clean α-Al₂O₃(0001) surface, surface Al atom (bonded to H and 3 O; 0.6 Å above the adsorbate-free surface's top heavy atom) beside the adsorbed product of the step H2 → H* + H* (H2 dissociates at a bond to H), θ = 0.73 nm⁻² | r²SCAN ΔSCF on r²SCAN+rVV10 geometries (remark: its calibration, in a metal, may not carry over; the product may have lower forms) | Al 2p3/2 binding energy (referenced to the vacuum level of the adsorbate-free surface, calibrated to one measured line): 78.07 eV